{"compound": "(0001)-oriented wurtzite Al₀.₆₇Sc₀.₃₃N between short-circuited titanium-terminated TiN(111) electrodes", "system": "8 cation planes thick, ordered alloy with zigzag chains of the rarer cation, rock-salt TiN strained to fit the film, abrupt single-domain model, polarized from bottom to top, with one added H atom in the layer of cation plane 3 from the bottom, one per 55 Å², neutral cell", "method": "r2SCAN+rVV10", "remark": "not checked against measurements; the electrode is strained by up to 5.6%", "formation energy of the inserted hydrogen atom relative to H₂ at 0 K, uncorrected [eV]": 1.66, "Bader electron transfer from the defect to the bottom electrode atoms": 0.27, "Bader electron transfer from the defect to the top electrode atoms": 0.01, "Bader charge of the added H [e]": 0.37}
{"compound": "F on O's site in amorphous In-Ga-Zn oxide (In:Ga:Zn = 2:1:2)", "method": "DFT-HSE06", "remark": "a learned potential made the glass; not checked against measurements; a lower hop is often missed; one hop doesn't show how mobile it is", "site-to-site standard deviation of the lowest single-hop migration barrier of F in charge state +1 [eV]": 0.63}
{"compound": "(CH₃)₂NNH₂* → N(CH₃)₂* + NH₂* on Mo(110) precovered with 5.3 Br atoms/nm²", "system": "surface cell area 1.12 nm²", "method": "optB88-vdW//rev-vdW-DF2", "remark": "the same calculation in rev-vdW-DF2 missed its lab check on clean surfaces' barriers; the layer rearranges into a higher form than its reference, and a lower one may exist; any barrier to entering the layer is left out", "transition-state energy relative to the gas-phase reactant [eV]": -0.77}
{"compound": "interstitial Fe in a-SiCN:H with 39 at.% H", "system": "q = -1, E_F = E_g/2 above the VBM, average of the lowest-energy sites of all cells", "method": "DFT-r2SCAN", "remark": "not checked against measurements; the glass is a bond-switching model", "solution energy with bulk iron as the reference state [eV]": 2.61, "dissolution energy with respect to a free Fe atom [eV]": -2.02}
{"compound": "a single Bi adatom on monolayer MoSe2", "method": "transition-state theory on HSE06//r2SCAN+rVV10 with r2SCAN+rVV10's prefactor", "remark": "the same calculation in r2SCAN+rVV10 missed its lab check on barriers; only a scale, as the barrier is under 3 kT", "surface-diffusion hop rate per path, lowest-barrier direction, 25 °C [s⁻¹]": 3.6e+11, "surface-diffusion hop rate per path, lowest-barrier direction, 100 °C [s⁻¹]": 3.8e+11, "surface-diffusion hop rate per path, lowest-barrier direction, 250 °C [s⁻¹]": 4.1e+11, "surface-diffusion hop rate per path, lowest-barrier direction, 400 °C [s⁻¹]": 4.2e+11}
{"compound": "supported 3-atom Rh cluster on adsorbate-free C54-TiSi₂(001)", "system": "putative global minimum, including any reaction with the surface", "method": "r2SCAN+rVV10", "remark": "may include a change of the surface itself; it reacts with the surface, and a lower structure may well be missing; the thin slab distorts; the surface is metastable, as it has a lower form", "sum of the Bader charges of the cluster atoms [e]": -4.44, "cluster–substrate binding energy excluding the relaxation of the detached cluster (positive = bound) [eV]": 20.23}
{"compound": "elementary step CH₄* → CH₃* + H* on CH₃-precovered Ir(211) (8.2 CH₃/nm²)", "system": "surface cell area 1.09 nm²", "method": "RPBE//rev-vdW-DF2", "remark": "not checked against measurements", "ΔE of reaction with adsorbates at infinite separation [eV]": 1.62}
{"compound": "rutile-phase TiO₂ containing 1 Y in place of Ti and 1 Cl in place of O per 16 formula units", "system": "lowest-energy config. found, zero-stress cell, s.g. Cm, ideal-rutile axes a ≤ b, monodomain, const. strain, 0 K", "method": "DFT (LDA)", "remark": "the same calculation in r2SCAN+rVV10 missed its lab check; the rutile cell can't hold a distortion that may lower it; a very soft mode makes the permittivity uncertain along one axis; the cell is polar, so this may be a frozen ferroelectric's response; its symmetry isn't settled; undoped rutile TiO2 comes out much too soft", "smallest eigenvalue of the static dielectric tensor": 31.9, "principal static dielectric constant ε_2 (ε_1 ≤ ε_2 ≤ ε_3)": 135, "lower bound on the highest principal static permittivity": 210}
{"compound": "P substituting for Ta in amorphous Ta₄N", "system": "mean of the per-site values", "method": "PBEsol on r2SCAN geometries", "remark": "not checked against measurements; a learned potential made the glass", "substitutional formation energy referenced to bulk P and bulk Ta [eV]": -1.01}
{"compound": "4H-SiC", "space_group": "P63mc", "system": "S on C's site next to interstitial C, on the hexagonal site of C, net spin 0 μB at charge 0 and 1 μB at charge -1", "method": "DFT-r2SCAN", "remark": "it has rearranged away from the named sites; this method missed its lab check", "(0/-) CTL above the VBM [eV]": 2.51, "(0/-) CTL below the CBM [eV]": 0.09}
{"compound": "6-cation-layer (0001) free-standing slab of La₂O₃ in the hexagonal P-3m1 phase", "system": "indexed on a 3.9 × 3.9 × 6.1 Å cell, 2×2 cell, bare, doped with 2 N for O and 1 O vacancy per 53 Å² cell, dopants in the outermost cation layer", "method": "one-shot HSE06 on r2SCAN+rVV10 orbitals and geometries", "remark": "not checked against measurements", "energy of solution of nitrogen from NH₃, releasing H₂O [eV per N]": 3.480}
{"compound": "the second intermediate in the aqueous cleavage of the Ti-O bond of Ti(OH)F2-OTi(OH)3 (a cluster model of TiO2) by F⁻", "system": "3 further explicit waters, etchant at 1 mol/L, a path on which the metal first binds the new group; at this point: with the bond whole and a new group other than water on the metal", "method": "B3LYP-D4/C-PCM", "length of the Ti–O bond to the leaving group [Å]": 2.042}
{"compound": "monoclinic hafnium oxide", "system": "(La_Hf–Liᵢ) defect complex, charge 0, atom: O with 1 Li at 1.97 Å, 2 Hf at 2.00 to 2.09 Å, 1 La at 2.28 Å and 1 O at 2.56 Å, 2.0 Å from the defect", "method": "r2SCAN ΔSCF", "remark": "such values missed their lab check", "ΔE_B(O 1s) relative to the same site in the perfect lattice [eV]": -0.05, "O 1s BE shift referenced to the mean over O sites in the pristine host [eV]": -0.29, "initial-state contribution to the O 1s core-level shift relative to the same site in the perfect crystal [eV]": -0.11, "final-state contribution to the O 1s core-level shift relative to the same site in the perfect crystal [eV]": 0.06}
{"compound": "GaF3(01-12) with one added GaF3 unit", "system": "reaction Ga* + 3 F* + PMe3(g) → GaF3(PMe3)(g) at the added Ga atom (originally bonded to 6 F), 2.01 nm² cell", "method": "RPBE//r2SCAN+rVV10", "remark": "not checked against measurements", "total reaction energy per atom removed [eV]": -0.44}
{"compound": "hexagonal cobalt (Co)", "space_group": "P6₃/mmc, no. 194", "system": "[1̄21̄0] step on the (101̄0) surface, monolayer-high step on the unreconstructed (202̄1) vicinal surface, 7.9 Å wide terraces with closely spaced top two planes, edge termination second lowest in PBEsol energy, with 6-fold coordinated Co as its least coordinated atom", "method": "DFT-PBEsol", "reduction in step energy per period due to relaxation [meV]": 126, "number of extra broken bonds per step period relative to the terraces (2.92 Å cutoff)": 3, "step-edge repeat length [Å]": 2.45, "step height [Å]": 2.13}
{"compound": "amorphous indium gallium zinc oxide with an atomic ratio of In:Ga:Zn = 1:1:2", "system": "O vacancy holding one H (charge 0; as H on metal; the missing O was bonded to 1 In and 2 Zn; nearest metals Zn at 1.7 Å, Zn at 2.0 Å, In at 2.3 Å, Zn at 3.0 Å and Zn at 3.1 Å)", "method": "DFT-HSE06", "remark": "not checked against measurements; a learned potential made the glass; a separate and much higher structure than the next lower charge's", "energy relative to the average of the two neighboring charge states (positive if this form is never stable) [eV]": 2.17}
{"compound": "trigonal Al₃Cu₂", "space_group": "P3̄m1, no. 164", "system": "Oᵢ, after kicking one copper atom out of its site", "method": "PBEsol + defect scattering theory", "remark": "not checked against measurements; less reliable, as a host atom has left its site; another form has nearly the same energy", "direction-averaged residual resistivity per atomic percent in the dilute limit [μΩ cm per at.%]": 24.4}
{"compound": "amorphous indium gallium zinc oxide with an atomic ratio of In:Ga:Zn = 2:1:3", "system": "In atom (bonded to 6 O; 3.61 Å from the defect) at an O vacancy (charge 0; the missing O was bonded to 2 In and 1 Zn; nearest metals Zn at 1.3 Å, In at 2.1 Å, In at 2.2 Å, Ga at 2.9 Å and Ga at 3.0 Å)", "method": "HSE06 on r2SCAN geometries", "remark": "such values missed their lab check, which had only other elements; a learned potential made the glass", "¹¹⁵In quadrupole coupling C_Q (eQV_zz/h) [MHz]": -232}
{"compound": "Cu6 cluster on H-terminated Si(111) (one H per top Si atom)", "system": "most stable configuration found, no reaction with the surface", "method": "r2SCAN+rVV10", "remark": "this method missed its lab check; an atom lies within the surface; includes the cost of raising sunken adatoms to the surface; includes a change of depth between the clusters; a larger cell may hold a lower, longer shape; rests on an intact structure that is metastable against reacting with the surface", "detachment energy of one atom to an isolated adatom [eV]": 1.12}
{"compound": "substitutional NH₃ on the S site in a freestanding 2H-WS₂ monolayer", "method": "dielectric-dependent range-separated hybrid r2SCAN", "remark": "such values missed their lab check", "(2+/+) CTL above the VBM [eV]": -0.15, "(2+/+) CTL below the CBM [eV]": 3.08, "Fermi-level position of the +2/+1 charge-state transition, with the vacuum level as zero [eV]": -6.58}
{"compound": "gaseous Mg2(thd)2(dmamp)2 in the saturated vapor over solid Mg2(thd)2(dmamp)2", "system": "crystal of discrete molecules packed in P1̄, 1 f.u. in the primitive cell", "method": "r2SCAN-D4//rev-vdW-DF2", "remark": "the same calculation in rev-vdW-DF2 missed its lab check on differences between like compounds; melting and decomposition are ignored; this method overstates metal-organics' vapor pressures, on average over tenfold; a very soft mode may overstate the entropy and pressure", "molar fraction at a saturation vapour pressure of 1 Torr": 1}
{"compound": "(2×1)-reconstructed Si₀.₅Ge₀.₅(100) surface with every dimer atom capped by a single Cl", "system": "one impact of a neutral 35 eV Ar atom, θ_i = 0°, aim point 0.1 Å off the centre of the largest gap between the top atoms, impact parameters 1.85 Å to Ge (1.2 Å below the top) and 0.23 Å to Ge (2.5 Å below the top), T = 0 K, depth zero at the host's topmost atom and positive inward", "method": "r2SCAN molecular dynamics", "remark": "one trajectory, not a mean", "potential energy change ΔV at 1 fs along the trajectory [eV]": -0.03, "potential energy change ΔV at 6 fs along the trajectory [eV]": 0.03, "potential energy change ΔV at 11 fs along the trajectory [eV]": 0.31, "potential energy change ΔV at 16 fs along the trajectory [eV]": 0.87, "potential energy change ΔV at 21.1 fs along the trajectory [eV]": 1.19, "potential energy change ΔV at 26.2 fs along the trajectory [eV]": 0.93}
{"compound": "amorphous indium gallium zinc oxide with an atomic ratio of In:Ga:Zn = 3:1:1", "system": "O atom (bonded to 1 In, 1 Ga and 1 Zn at 1.85 to 2.25 Å), sample 7, generated by quenching, no defect introduced", "method": "DFT-r2SCAN", "remark": "such values missed their lab check; a learned potential made the glass", "¹⁷O QCC (C_Q) [MHz]": 2.02, "EFG asymmetry parameter η": 0.35}
{"compound": "CO on clean B3 (zinc-blende) ZnS(110)", "system": "intact molecule, surface coverage 0.82 nm^-2", "method": "r2SCAN+rVV10", "remark": "this method missed its lab check", "adsorption energy E_ads (negative = exothermic) [eV]": -0.50}
{"compound": "wurtzite gallium nitride", "system": "(Mn_Ga–Si_Ga) defect complex, charge +1, spin 2, about Cs symmetry, nucleus: Ga with 4 N at 1.93 to 1.95 Å, 3.23 Å from the atom with the most spin, mean of 2 alike", "method": "DFT-HSE06", "remark": "the isotropic part lacks core polarization", "⁶⁹Ga isotropic hyperfine coupling [MHz]": 14.2, "⁶⁹Ga anisotropic hyperfine parameter b (A∥ = a + 2b) [MHz]": 1.03}
{"compound": "Co(CO)(NO)* fragmentation step giving Co(NO)* + CO* on a CoAl(110) slab with an Al/Co mixed termination", "method": "harmonic transition-state theory on RPBE//rev-vdW-DF2", "remark": "a ligand is bound by another atom than usual; may include the slab's own magnetism", "lg(k_fwd/s⁻¹) at 200 °C": 13.0, "lg(k_fwd/s⁻¹) at 300 °C": 13.1, "lg(k_fwd/s⁻¹) at 400 °C": 13.1}
{"compound": "Y diffusion in bulk fcc Rh", "method": "DFT-PBEsol", "remark": "the same calculation in r2SCAN missed its lab check", "relative energy of substitutional Y, referenced to the most stable Y state there [eV]": 0.00, "E(Y_Rh + V_Rh pair) − E(most stable Y state there) [eV]": 1.53}
{"compound": "unterminated amorphous InGaZnO₄", "system": "one impact of a neutral 15 eV Ar atom, perpendicular incidence, impact site 0.1 Å from the centre of the largest hollow among the top atoms, path missing O (1.8 Å below the top) by 1.13 Å and Zn (2.4 Å below the top) by 1.83 Å, slab temperature 0 K", "method": "PBEsol on r2SCAN geometries", "remark": "not checked against measurements; one trajectory, not a mean; a learned potential made the glass", "residual energy change ΔE (relaxed slab and departed species at rest minus unperturbed slab and free projectile) [eV]": 1.68}
{"compound": "α-quartz germanium dioxide", "system": "(Al_Ge–Vac_O) defect complex, charge +1, atom: O with 3 Ge at 1.85 to 2.01 Å, 2.0 Å from the defect", "method": "HSE06 ΔSCF on r2SCAN geometries", "remark": "such values missed their lab check", "binding-energy shift of the O 1s photoemission peak from its position in the defect-free material [eV]": 1.70}
{"compound": "Mn-doped GaN (P63mc, 2.78% of Ga sites substituted, 1.2×10²¹ cm⁻³)", "system": "periodic doping, neutral charge state, lattice vectors held at pristine r2SCAN values, 3m symmetry at the dopant, SOC off", "method": "TASK on r2SCAN geometries", "remark": "not checked against measurements; the valence band edge is ill-defined", "band centre of the minority-spin Mn d states in the conduction band above the VBM [eV]": 4.67, "minority-spin Mn d resonant band minimum in the conduction band relative to the VBM [eV]": 4.38, "top of the spin-minority Mn d states lying in the conduction band relative to the valence band maximum [eV]": 5.15, "fractional occupation of the conduction-band Mn d level in the minority spin channel [%]": 0.0, "fraction of the minority-spin Mn d conduction-band state localized on Mn [%]": 76}
{"compound": "amorphous SiO₂ with 4.1 OH/nm²", "system": "band of the Si-O stretch of OH bonded to Si (the higher in wavenumber of 2 such; one mode per cell) at the reacting site before the step O-H* + O-HfCl3* → (O)2HfCl2* + HCl (earlier: HfCl4 binds at O-H and loses Cl as HCl), cell area 1.5 nm²", "method": "rev-vdW-DF2", "remark": "not checked against measurements; one small patch, and a learned potential made the glass", "absolute IR intensity A per cell (E-field perpendicular to the surface) [km/mol]": 10}
{"compound": "oxygen vacancy (V_O) in amorphous indium magnesium oxide with In:Mg = 5:1", "system": "site mean", "method": "HISS + transition-state theory with r2SCAN prefactors", "remark": "a learned potential made the glass; not checked against measurements", "log10(k/s⁻¹) for the lowest-barrier vacancy jump at 100 °C, q = +2": 4.0, "log10(k/s⁻¹) for the lowest-barrier vacancy jump at 250 °C, q = +2": 6.6, "log10(k/s⁻¹) for the lowest-barrier vacancy jump at 400 °C, q = +2": 8.0}